Calculated properties

The (110) surface plane of orthorhombic Cu2 O3 [No. 43] (14.9 Å slab) was studied in LDA, where its valence band maximum below the vacuum level equals 7.42 eV. Within HSE03, the (010) surface of Fr2Na3I5 [C2/m] (9.9 Å film) is found to have a valence band maximum below the vacuum level of 5.62 eV. tetragonal Cr3 Si4 [No. 139] was studied in GGA-PBEsol (remark: without LO-TO splitting), where its ω_max(Γ) equals 475 cm^-1. Within MS-B86bl, a thin (110)-oriented layer of In1 Nb1 Zr2 (about 12 Å thick, with aluminum in place of the outermost indium) is found to have a vacuum work function of 4.02 eV. Within r2SCAN-L, the neutral Cs_i defect in orthorhombic Au1 Cs2 O4 Pd1 [No. 38] (calculated in a cell of 32 atoms) is found to have a density of electronic states g(E) within roughly 0.4 eV on either side of the Fermi level of 0.529 states/eV per atom. Within r2SCAN+rVV10, trigonal C3 Cr2 Nb2 Si1 [No. 156] is found to have a density of electronic states g(E) within roughly 0.4 eV on either side of the Fermi level of 0.427 states/eV per atom, a spin polarization ratio near the Fermi energy of 26.78 % and a highest spin moment of any atom of 2.165 μB. The neutral As_i defect in rhombohedral As3 La8 P1 S4 [No. 166] (calculated in a cell of 32 atoms) was studied in HSE06 (remark: doubtful: a label or description may not fit the structure that was computed), where its density of electronic states g(E) within roughly 0.4 eV on either side of the Fermi level equals 0.245 states/eV per atom. Hf6C3O2 [C2/m] was studied in HSE06, where its calculated band-gap energy equals 0.00 eV. Within LDA, the W_Nb defect in tetragonal Au2 Nb1 [No. 139] (1 out of 9) (remark: doubtful: it includes the strain energy of another functional's geometry) is found to have a substitutional energy of 1.12 eV. orthorhombic Fe4 Ni5 Pd1 [No. 47] was studied in LDA, where its net magnetization equals 1.41 μB/atom. monoclinic Ag9 Bi2 Y1 [No. 12] was studied in r²SCAN, where its a-axis length equals 9.774 Å, its cell length b equals 5.643 Å and its unit-cell parameter c equals 9.717 Å. Within GGA-PBEsol, Engel's salt (KMgH9C2O10) is found to have a calculated max. energy gap near EF of 5.206 eV and a calculated energy separation between the highest filled and lowest empty states of 5.206 eV. Within GGA-PBEsol, the (11-20) surface plane of trigonal F6 Nb1 Zn1 [No. 149] (10.0 Å slab) is found to have a vacuum work function of 4.94 eV. Within HSE06, the neutral V_Ru defect (next to 4 Al, 2 Nb and 2 Ti) in monoclinic Al3 Nb1 Ru6 Ti2 [No. 12] (24-site supercell, all Δμ = 0 relative to the elemental phases) (remark: doubtful: it includes the strain energy of another functional's geometry) is found to have an energy of formation of 2.99 eV. tetragonal Ga4 In1 P5 [No. 119] was studied in HSE06, where its calculated lowest direct bandgap equals 2.230 eV. The Si_Sn defect in tetragonal P2 Rh5 Sn1 Y1 [No. 123] (1 out of 4) was studied in HSE06, where its density of electronic states g(E) within roughly 0.4 eV on either side of the Fermi level equals 0.251 states/eV per atom. The Ta_Hf defect in trigonal Hf1 N3 Y2 [No. 164] (1 out of 4) was studied in r²SCAN (remark: doubtful), where its substitutional energy equals 1.91 eV. The Ge_Si defect in high-pressure clinoenstatite (MgSiO3) (1 out of 12) was studied in LDA (remark: doubtful: it includes the strain energy of another functional's geometry), where its substitutional energy equals 3.74 eV. monoclinic I2 S2 Zr1 [No. 12] was studied in HSE06+D3, where its mean interlayer distance equals 7.186 Å. The (101) surface plane of tetragonal Ga3 Ni2 Ru1 [No. 123] (8.4 Å slab) was studied in BEEF-vdW, where its density of electronic states g(E) within roughly 0.2 eV on either side of the Fermi level equals 0.547 states/eV per atom. Within LDA, Pd13Sn2 [P-1] is found to have a density of electronic states g(E) within roughly 0.4 eV on either side of the Fermi level of 1.029 states/eV per atom. Within vdW-DF2, the C_N defect in rhombohedral Ba4 Br1 F1 N2 [No. 166] (1 out of 8) (remark: doubtful: it includes the strain energy of another functional's geometry) is found to have a substitutional energy of 3.13 eV. The (11-20) surface of KIrS2 [R-3m] (7.4 Å film) was studied in r2SCAN+D3(BJ), where its E_vac − E_CBM equals 3.04 eV. The (100) surface of Mn4GaAl5 [C2/m] (11.8 Å film) was studied in HSE06, where its net magnetization equals 1.43 μB/atom. Within BLYP, hexagonal B1 P2 Ti6 [No. 189] is found to have a density of electronic states g(E) within roughly 0.2 eV on either side of the Fermi level of 0.359 states/eV per atom. The Ta_La defect in rhombohedral Ge1 La2 Mg1 O6 [No. 148] (1 out of 6) was studied in GGA-PBEsol, where its calculated max. energy gap near EF equals 2.039 eV and its calculated energy separation between the highest filled and lowest empty states equals 2.039 eV. Within MACE-MPA-0 (machine-learned potential), the (010) surface of TbH2O2Cl [P21/m] (5.4 Å film) (remark: not the ground state) is found to have a surface energy γ of 0.63 J/m2. The (101) surface plane of tetragonal Ge2 Ti2 W1 [No. 127] (12.3 Å slab) was studied in r²SCAN, where its mean distance to the closest neighbouring atom equals 2.529 Å, its slab thickness d between the centres of the outermost atoms equals 11.92 Å and its closest atom–atom distance equals 2.462 Å. Within GGA-PBEsol, tetragonal Ni1 Si1 Y1 [No. 109] is found to have a density of electronic states g(E) within roughly 0.4 eV on either side of the Fermi level of 0.723 states/eV per atom. Within HSE06, the (100) surface plane of orthorhombic Ag2 Hg1 I2 S1 [No. 36] (13.6 Å slab) is found to have an E_vac − E_CBM of 4.09 eV. trigonal Bi2 Ni1 Pt1 [No. 164] was studied in r²SCAN, where its a-axis length equals 4.279 Å, its unit-cell parameter c equals 5.332 Å, its ρ equals 13.19 g cm⁻³, its mean distance to the closest neighbouring atom equals 2.719 Å and its closest atom–atom distance equals 2.666 Å. Within GGA-PBEsol, tetragonal Mo1 Nb4 [No. 87] is found to have a density of electronic states g(E) within roughly 0.2 eV on either side of the Fermi level of 1.118 states/eV per atom, a modulus of rigidity (Hill average) of 40.51 GPa, an aggregate Young's modulus Y (VRH) of 113.8 GPa, a c11 of 263.1 GPa, a c12 of 171.2 GPa and a c13 of 154.0 GPa.